DFT results

An O atom (bonded to 3 In; to 3 In and 1 Zn without the defect; 1.86 Å from the defect) at an O vacancy holding two H (charge +2; as one H on metal and a hydroxyl; the missing O was bonded to 1 In, 1 Ga and 2 Zn; nearest metals Ga at 1.8 Å, Zn at 2.1 Å, In at 2.3 Å, Zn at 2.5 Å and Zn at 3.3 Å) in amorphous InGaZnO4 quenched at 270 K/ps was studied in LAK on r2SCAN geometries (remark: such values missed their lab check; a learned potential made the glass), where its nuclear quadrupole coupling constant C_Q of ¹⁷O equals 3.89 MHz.